Calculated properties

Within RPBE, Ni solute at the Σ3 (112)[1$\bar{1}$0] STGB in fcc Rh (Γ = 1/0.71 atoms/nm²) (remark: the same calculation in r2SCAN missed its lab check) is found to have a segregation energy at the most stable site, relative to a substitutional site in bulk Rh (negative = favorable segregation) of -0.14 eV.
Within PBE0-D3(BJ)//ωB97X-D3(BJ), the gas-phase dissociative electron attachment e⁻ + TeMe(OSiMe3) → Te(OSiMe3)⁻ + CH3 (remark: not checked against measurements) is found to have a thermodynamic threshold energy at 0 K of 0.29 eV.